With DFT (r2SCAN), we obtain for O_i in La3SbO7 in Cmcm an O binding energy (one added atom) of -0.67 eV, a lattice volume expansion due to a single oxygen interstitial of 9.7 Å³ and a change in total magnetization of the cell upon insertion of one O atom of 0.00 μ_B.
With DFT (r2SCAN), we obtain for O_i in Hf5Ge3 in P6_3/mcm an O binding energy (one added atom) of 5.47 eV, a lattice volume expansion due to a single oxygen interstitial of -3.6 Å³ and a change in total magnetization of the cell upon insertion of one O atom of 0.00 μ_B.